Computed values

aqueous oxidation of the Si-H bond of Si-H on the dimer of a nine-atom cage cut from Si(100) and capped with H (a cluster model of silicon) by HO2⁻, 3 extra explicit H2O, [etchant] = 1 M, multistep oxidation pathway | ωB97M-V/C-PCM//B3LYP-D4 (remark: this method missed its lab check; the change with temperature is unreliable; probably too high, as this functional overestimates saddles with a long O-O bond) | decadic logarithm of the Eyring–Polanyi rate per bond in s⁻¹ at 80 °C with etchant at 1 mol dm⁻³ -1.2
a-Al₂O₃ with 7.2 F/nm², reaction F* + aniline → NHPh* + HF, 1.11 nm² periodic slab, gas held at 10 Pa | transition-state theory on r²SCAN+rVV10 (remark: this method missed its lab check on sticking probabilities; includes a rearrangement of the surface; one patch of a glass that a learned potential made; the slab has a lower form) | log10 of the net turnover frequency in s⁻¹ at 150 °C, neglecting competing reactions -14.2 | log10 of the net turnover frequency in s⁻¹ at 250 °C, neglecting competing reactions -8.5 | log10 of the net turnover frequency in s⁻¹ at 350 °C, neglecting competing reactions -4.8 | log10 of the net turnover frequency in s⁻¹ at 450 °C, neglecting competing reactions -3.2
wurtzite GaN [#186], Vac_Ga–Si_Ga pair, charge -1, spin 1/2, about C1 symmetry, nucleus: Ga with 4 N at 1.92 to 1.95 Å, 1.93 Å from the atom with the most spin | PBEsol on HSE06 geometries (remark: the isotropic part lacks core polarization) | isotropic hyperfine parameter a(⁶⁹Ga) -71.6 MHz | ⁶⁹Ga anisotropic hyperfine parameter b (A∥ = a + 2b) 3.08 MHz
Mo(110), with half a layer of O in threefold hollows (2×1), N atom (bonded to 2 C and Si, and to Mo of the surface; one of 2 alike) of intact adsorbed SiMe2(NMe2)2, coverage 0.89 per nm² | PBEsol ΔSCF on r²SCAN+rVV10 geometries (remark: its lab check passed, but had no case like this) | N 1s binding energy (referenced to the Fermi level, calibrated to one measured line) 398.78 eV
bare Ru(0001) slab, H2O adsorbed on a full inhibitor layer of benzaldehyde (bound by benzaldehyde → C7H5O* + ½ H2; 2.5 per nm²), in-plane cell area 1.57 nm² | r²SCAN+rVV10 (remark: includes a rearrangement of the surface) | minimum interatomic distance between O of the adsorbed molecule and Ru of the substrate surface 2.19 Å | minimum interatomic distance between H of the adsorbed molecule and O of the substrate surface 1.56 Å | maximum fractional increase in the molecule's O-H bond length upon adsorption 4 % | Bader charge of the adsorbate 0.05 e
diamond (C), Mo_C center, charge state +1, 1 unpaired electron, free-carrier scattering neglected, defect concentration 1 × 10²⁰ cm⁻³ | PBEsol (partly with r²SCAN force constants) + T-matrix and Boltzmann transport (remark: the same calculation in r2SCAN missed its lab check on dopants that give free carriers; leaves out scattering by the defect's spin or reorientation; rough, as its electronic state depends on the k-points; sensitive to a small gap between the defect's levels) | lattice thermal conductivity κL at 300 K in the mass-only approximation for defect scattering 557 W/(m·K) | lattice thermal conductivity κL at 300 K including only the force-constant perturbation of the defect 380 W/(m·K)
isolated neutral Kr–Sr atom pair, μ < 0 if Sr is δ−, lowest-energy electronic solution found | scalar-relativistic r²SCAN | permanent dipole moment (PDM) at R = 1.3 Å -0.51 D | permanent dipole moment (PDM) at R = 1.4 Å -0.19 D | permanent dipole moment (PDM) at R = 1.5 Å 0.18 D | permanent dipole moment (PDM) at R = 1.6 Å 0.28 D | permanent dipole moment (PDM) at R = 1.8 Å -0.17 D | permanent dipole moment (PDM) at R = 2 Å -1.08 D
2H-AlN, C_N center, total magnetic moment 2 μB for q = +1 and 1 μB for q = 0 | HISS + one-dimensional multiphonon theory with HSE06 coupling (remark: from an extrapolated curve; such values missed their lab check badly, and real capture can be far faster) | direct non-radiative multiphonon capture cross-section for holes at 300 K, defect initially in charge state 0 1.3e-15 cm²
InAs:Si (F-43m, N_Si = 6.6×10²⁰ cm⁻³, 3.7% of In sites), periodic doping, neutral charge state, lattice vectors held at pristine r2SCAN+rVV10 values, SOC off | r2SCAN meta-GGA (remark: not checked against measurements; the sampled k-points may miss some valleys) | electron Fermi energy (EF − Ec) with the donors replaced by host atoms and their electrons compensated by jellium 1.343 eV
amorphous InGaZnO4 (cooled at 3 K/ps), In atom (bonded to 6 O; 2.31 Å from the defect) at an O vacancy (charge +2; the missing O was bonded to 1 In, 1 Ga and 2 Zn; nearest metals Zn at 2.1 Å, Zn at 2.2 Å, Ga at 2.2 Å, In at 2.3 Å and Ga at 2.9 Å) | LAK on r²SCAN geometries (remark: such values missed their lab check, which had only other elements; a learned potential made the glass) | QCC C_Q for In-115 -158 MHz
gas-phase dissociative ionization e⁻ + SiCl(OEt) → Si(OEt)⁺ + Cl + 2 e⁻ | PBE0-D3(BJ)//ωB97X-D3(BJ) (remark: not checked against measurements) | thermodynamic threshold (T = 0 K) 10.83 eV
pristine NiAl(110), C atom (bonded to 3 H and Si; one of 3 alike) of intact adsorbed SiMe3(OMe), adsorbed at an areal density of 1.08/nm² | r²SCAN ΔSCF on r²SCAN+rVV10 geometries (remark: not checked against measurements; the hole is probably overscreened in this small cell) | core-level C 1s binding-energy shift (relative to C bonded to 3 H and Si in gaseous SiMe3(OMe), after adding the adsorbate-free surface's work function) -0.29 eV | final-state (screening) part of the C 1s shift (relative to C bonded to 3 H and Si in gaseous SiMe3(OMe), after adding the adsorbate-free surface's work function) -1.58 eV
ZnCl₂ bulk phase [Pna21], etch reaction ZnCl2(s) + HCOOH(g) → ZnCl(HCOO)(g) + HCl(g) | HSE06-D3(BJ)//r²SCAN+rVV10 (remark: only r2SCAN+rVV10 has a lab check's verdict) | overall reaction energy per atom removed 2.14 eV
zinc-blende Si₀.₅Ge₀.₅ [#216], Hᵢ center, chemically ordered alloy, most stable configuration at every charge state | DD-r²SCAN (remark: not checked against measurements) | P_min (q = -1, EF at VBM), lowest principal value of the elastic dipole tensor Pij (P > 0 for expansion) -0.3 eV | elastic dipole tensor, middle principal component, q = -1, EF at VBM, positive if the defect expands the lattice 1.5 eV | maximum eigenvalue of the elastic dipole tensor Pij for q = -1 and EF = E_VBM (positive = expansive) 1.5 eV
alpha-quartz SiO₂ [#154], S_O–N_O pair, q = +1, point group C1 | HSE06 at r²SCAN's lattice | length of the defect's N-S bond 1.728 Å
C replacing one Se atom in an isolated Janus WSSe monolayer of 2H type | dielectric-dependent range-separated hybrid r²SCAN (remark: such values missed their lab check) | (0/-1) CTL above the VBM 1.59 eV | (0/-1) CTL below the CBM 1.18 eV | (0/-1) charge transition level relative to the vacuum level -4.53 eV | (-1/-2) CTL above the VBM 2.94 eV | (-1/-2) CTL below the CBM -0.18 eV | (-1/-2) charge transition level relative to the vacuum level -3.17 eV